r2SCAN+U gives Sr2Ni(BO3)2 (C2/m) a mean Bader basin volume (Sr) of 15.6 Å³, a mean Bader basin volume (Ni) of 8.9 Å³, a mean Bader basin volume (B) of 1.6 Å³ and a mean Bader basin volume (O) of 13.5 Å³.

r2SCAN predicts that hexagonal GeN2Ti3 (P63/mmc, no. 194) has a mean Bader basin volume (Ti) of 8.8 Å³, a mean Bader basin volume (Ge) of 20.5 Å³ and a mean Bader basin volume (N) of 11.3 Å³.